oxygen vacancy with incorporated fluorine near the interface between amorphous Al2O3 and the amorphous In3GaZn2O8 beneath it, 0.4 Å from interface 1 on the amorphous In3GaZn2O8 side
functional: HISS
remark: one site in one model; shallow levels aren't counted
only stable charge state within the gap of amorphous In3GaZn2O8: 1 e

interstitial H near the interface of amorphous HfO2 on amorphous In3GaZn2O8, 6.3 Å into the amorphous In3GaZn2O8 from interface 1, bonded to 1 O at charge +1, bonded to 2 In at charge -1
functional: TASK
remark: one site in one model; shallow levels aren't counted
only stable charge state within the gap of amorphous In3GaZn2O8: 1 e